Simulation summary

| formula | case | method | Wiberg bond order from Sc to Cl | lowest Wiberg bond order from Sc to water | highest Wiberg bond order from Sc to water |
|---|---|---|---|---|---|
| aqueous [ScCl(H2O)5]²⁺ | octahedral, singlet | ωB97M-V/SMD//B3LYP-D4 with no outer waters | 0.85 | 0.34 | 0.40 |